DFT results

With vdW-DF-cx, we obtain for orthorhombic CsAlSeS (space group Ama2, no. 40) (remark: doubtful: it includes the strain energy of another functional's geometry) an enthalpy of mixing ΔH_mix from the Ama2 end members CsAlS₂ and CsAlSe₂ of -7.553 meV/atom. Calculations on Cs2Al2SeS3 (space group Pm) with vdW-DF-cx (remark: doubtful: it includes the strain energy of another functional's geometry) yield an enthalpy of mixing ΔH_mix from the Ama2 end members CsAlS₂ and CsAlSe₂ of -4.202 meV/atom.